DFT results

Task: estimate the r²SCAN result for F at the asymmetric 52.2° grain boundary (3 -4 0)/(2 -11 10) (Σ75) in CsCl-type NiAl (lowest arrangement found, 3.25 solute atoms per nm²) (remark: the solute changed the boundary's structure; a lower structure may exist).
Answer: minimum F-Al internuclear distance 1.76 Å and avg. Voronoi volume (F solutes) 13.2 Å3

Q: What does r²SCAN give for one F atom captured by the Os monovacancy in OsAl (Pm-3m, cubic) (F in 2-fold Al coordination)?
A: The shortest fluorine-aluminum distance is 1.96 Å and the F–vacancy distance (vacancy on the nearest ideal Os site) is 0.92 Å.